Calculated properties

* SbF3 (Ama2): HSE06+D3 computed min. direct gap 6.29 eV, theoretical density 4.57 g/cc, energy relative to competing phases -82 meV/atom [expt.: density = 4.379 g/cm³ (orthorhombic, 294 K)]
* aluminum arsenate (AlAsO4) (I-4): HSE06 hybrid DFT computed min. direct gap 6.59 eV, theoretical density 2.73 g/cc, energy relative to competing phases -123 meV/atom [expt.: AlAsO4 (trigonal, P3121): density = 3.25 g/cm³ (298 K)]